atomic H adsorbed on Mo(321) precovered with 1.8 PhEt per nm², 1.67 nm² cell, PhEt: ethylbenzene by optB88-vdW//rev-vdW-DF2 (remark: the same calculation in rev-vdW-DF2 missed its lab check on clean surfaces; the clean surface's cell may differ in width) -> ΔE_ads relative to the clean surface (positive = weaker adsorption) 0.02 eV
RuCl2(CO)3 adsorbed on the Ru(0001) surface precovered with 23.6 × 10^14 B atoms/cm², simulation cell of 1.02 nm² in the surface plane by r2SCAN+rVV10//rev-vdW-DF2 (remark: the same calculation in rev-vdW-DF2 missed its lab check on clean surfaces; the surface itself rearranges; an adsorbed state may be short-lived; it may split as it lands; the layer has a lower arrangement that the search missed; the search may have missed a lower arrangement of the layer) -> ΔE_ads relative to the clean surface (positive = weaker adsorption) 2.65 eV
IrCl(CO)3 adsorbed on the Ir(111) surface precovered with 5.8 × 10^14 CH3/cm², simulation cell of 1.03 nm² in the surface plane by optB88-vdW//rev-vdW-DF2 (remark: the same calculation in rev-vdW-DF2 missed its lab check on clean surfaces; an adsorbed state may be short-lived; it may split as it lands) -> ΔE_ads relative to the clean surface (positive = weaker adsorption) 1.06 eV
CH3CHOH adsorbed on Rh(111) precovered with 1.9 (EtCp) per nm², 1.57 nm² cell by optB88-vdW//rev-vdW-DF2 (remark: the same calculation in rev-vdW-DF2 missed its lab check on clean surfaces; the clean surface's cell may differ in width) -> ΔE_ads relative to the clean surface (positive = weaker adsorption) 0.18 eV